AgMn₂GaSe₄ (I4̄2m) was studied in hybrid DFT (HSE06) (remark: not the ground state), where its electron effective mass m* equals 0.13 m_0. Within DFT (r2SCAN), CdCoSnSe₄ (I4̄) (remark: not the ground state) is found to have an electron effective mass m* of 0.15 m_0. Within DFT (r2SCAN), MgHgZnSSe₂ (Cc) is found to have an electron effective mass m* of 0.15 m_0. Within mBJ, Li2AgAuZrS4 (I222) is found to have an electron effective mass m* of 0.61 m_0.